DFT results

Pm-3m MgAu(110) on P-4m2 CdZnTe2(100) [zincblende (110)]; r²SCAN+rVV10 (remark: this method failed a lab check: work of separation); work of separation 0.928 J/m²
SiGe (110) contacted by Ca₅Si₃; r²SCAN with HSE06 band edges; electron barrier 0.743 eV; hole barrier 0.291 eV
I4/mmm Pt₂Si (100) on an I4₁/amd MoB (001) substrate; r²SCAN+rVV10; work of separation 3.37 J/m²; shortest distance across 2.07 Å; contact potential 0.656 eV
P4/nmm ZrS (001) on a Pnma GeSe (100) substrate; r²SCAN+rVV10; shortest distance across 3.09 Å; interface dipole -0.397 eV
Au₃Hf on top of amorphous Al₂O₃; r²SCAN with HSE06 band edges (remark: a learned potential made the glass; doubtful); hole barrier 4.01 eV
P4/mmm SrNb₄O₆ (001) on an I4/mcm CuAl₂ (110) substrate; r²SCAN+rVV10; work of separation 1.56 J/m²; shortest distance across 1.84 Å; contact potential -2.56 eV
Fm3̄m CaF₂ (110)/P6₃mc GaN (112̄0) heterointerface, coincidence cell 3; r²SCAN+rVV10 with HSE06 band edges; valence offset (film less substrate) -4.27 eV; conduction offset (film less substrate) 2.02 eV
R3̄m Sb (0001) on a R3̄c CaCO₃ (0001) substrate; r²SCAN+rVV10 with HSE06 band edges (remark: this method failed a lab check: a barrier's change between two metals on one substrate); electron barrier 3.77 eV; hole barrier 3.36 eV
C₃Hf₂W [P6₃/mmc]; r2SCAN; calculated band gap 0.00 eV
GaP (001) contacted by Pt; r2SCAN; interface energy -0.672 J/m²
Cmcm CrB (010) on a Fm3̄m MgO (100) substrate, coincidence cell 2; r²SCAN+rVV10; shortest distance across 2.43 Å; interface dipole 1.65 eV
F4̄3m ZnS (110)/Immm Rb₂PtS₂ (013) heterointerface, coincidence cell 3; r²SCAN+rVV10 with HSE06 band edges; valence offset (film less substrate) -1.68 eV; conduction offset (film less substrate) -0.688 eV